First-principles data

| Crystal | Space group | Functional | Result |
|---|---|---|---|
| orthorhombic ZrRhCu | #63 | r2SCAN | ε″ (interband, 3 eV) 17; ε″ (interband, 5 eV) 10 |
| tetragonal BaMg2Pt2 | #139 | r2SCAN | ε″ (interband, 3 eV) 10; ε″ (interband, 5 eV) 3.8 |
| monoclinic Zr2TaTe6 | #12 | r²SCAN+rVV10 | ε″ (interband, 0.5 eV) 13; ε″ (interband, 0.75 eV) 18; ε″ (interband, 1 eV) 18; ε″ (interband, 1.25 eV) 17; ε″ (interband, 1.5 eV) 13; ε″ (interband, 2 eV) 6.1 |
| hexagonal SrIn3 | #194 | r2SCAN | ε″ (interband, 3 eV) 9.3; ε″ (interband, 5 eV) 4.4 |
| cubic SrAg4In | #216 | r2SCAN | ε″ (interband, 3 eV) 5.5; ε″ (interband, 5 eV) 2.6 |
| monoclinic La8CuGa2 | #12 | r2SCAN | ε″ (interband, 3 eV) 10; ε″ (interband, 5 eV) 4.9 |
| orthorhombic Zr6C2O | #58 | r2SCAN | ε″ (interband, 0.5 eV) 61; ε″ (interband, 0.75 eV) 46; ε″ (interband, 1 eV) 32; ε″ (interband, 1.25 eV) 27; ε″ (interband, 1.5 eV) 19; ε″ (interband, 2 eV) 13 |
| tetragonal Ba2IrPt3Sn4 | #115 | r2SCAN | ε″ (interband, 3 eV) 6.2; ε″ (interband, 5 eV) 7.2 |
| tetragonal NbIr4Zn3 | #123 | r2SCAN | ε″ (interband, 0.5 eV) 14; ε″ (interband, 0.75 eV) 17; ε″ (interband, 1 eV) 16; ε″ (interband, 1.25 eV) 19; ε″ (interband, 1.5 eV) 24; ε″ (interband, 2 eV) 20 |
| monoclinic Sr2Ni2Ga3 | #12 | r2SCAN | ε″ (interband, 0.5 eV) 58; ε″ (interband, 0.75 eV) 31; ε″ (interband, 1 eV) 22; ε″ (interband, 1.25 eV) 19; ε″ (interband, 1.5 eV) 16; ε″ (interband, 2 eV) 15 |
| monoclinic La6PSe3S2 | #12 | r²SCAN+rVV10 | ε″ (interband, 0.5 eV) 48; ε″ (interband, 0.75 eV) 21; ε″ (interband, 1 eV) 7.0; ε″ (interband, 1.25 eV) 3.4; ε″ (interband, 1.5 eV) 2.0; ε″ (interband, 2 eV) 1.6 |
| hexagonal zirconium(IV) telluride (ZrTe2) | #186 | r²SCAN+rVV10 | ε″ (interband, 0.5 eV) 0.07; ε″ (interband, 0.75 eV) 3.8; ε″ (interband, 1 eV) 13; ε″ (interband, 1.25 eV) 26; ε″ (interband, 1.5 eV) 26; ε″ (interband, 2 eV) 7.0 |
| tetragonal Th2ScNi2 | #127 | r2SCAN | ε″ (interband, 3 eV) 18; ε″ (interband, 5 eV) 9.1 |
| tetragonal Zr2Ru5GaB2 | #127 | r2SCAN | ε″ (interband, 3 eV) 20; ε″ (interband, 5 eV) 13 |
| BaSrSn2Sb | Imm2 | r²SCAN+rVV10 | ε″ (interband, 3 eV) 12; ε″ (interband, 5 eV) 6.5 |
| LaSbO | C2/m | r2SCAN | ε″ (interband, 3 eV) 11; ε″ (interband, 5 eV) 6.2 |
| Ti3TaRh2 | P4/mmm | r2SCAN | ε″ (interband, 3 eV) 19; ε″ (interband, 5 eV) 10 |
| Zr8Rh3Ag | P4/mmm | r2SCAN | ε″ (interband, 0.5 eV) 82; ε″ (interband, 0.75 eV) 57; ε″ (interband, 1 eV) 34; ε″ (interband, 1.25 eV) 28; ε″ (interband, 1.5 eV) 30; ε″ (interband, 2 eV) 27 |
| Sc2CoNiGa4 | Amm2 | r2SCAN | ε″ (interband, 3 eV) 12; ε″ (interband, 5 eV) 11 |
| orthorhombic Ca6Al2Bi | #71 | r2SCAN | ε″ (interband, 0.5 eV) 53; ε″ (interband, 0.75 eV) 27; ε″ (interband, 1 eV) 21; ε″ (interband, 1.25 eV) 22; ε″ (interband, 1.5 eV) 18; ε″ (interband, 2 eV) 13 |
| Zr5Pb3Se | P63/mcm | r2SCAN | ε″ (interband, 3 eV) 16; ε″ (interband, 5 eV) 12 |
| Pd9Cu2Zn | P4/mmm | r2SCAN | ε″ (interband, 0.5 eV) 88; ε″ (interband, 0.75 eV) 45; ε″ (interband, 1 eV) 29; ε″ (interband, 1.25 eV) 26; ε″ (interband, 1.5 eV) 23; ε″ (interband, 2 eV) 17 |
| orthorhombic Ir4Au2B3 | #38 | r2SCAN | ε″ (interband, 3 eV) 15; ε″ (interband, 5 eV) 9.5 |
| Pd6AuSb | P4/mmm | r2SCAN | ε″ (interband, 3 eV) 12; ε″ (interband, 5 eV) 5.5 |